Simulation summary

formula	symmetry	case	method	remark	calculated E_gap (tensile strain = 0%) [eV]	calculated E_gap (tensile strain = 1%) [eV]	calculated E_gap (tensile strain = 2.5%) [eV]	calculated E_gap (tensile strain = 5%) [eV]	calculated E_gap (tensile strain = 7.5%) [eV]	calculated E_gap (tensile strain = 8.8%) [eV]
LN (LiNbO3)	R3c, rhombohedral	LiNbO3-type structure, in tension along [10-1-1], other stresses relaxed	DFT (r2SCAN)	on a k-mesh that may miss the band edges	4.00	3.98	3.90	3.80	3.71	3.68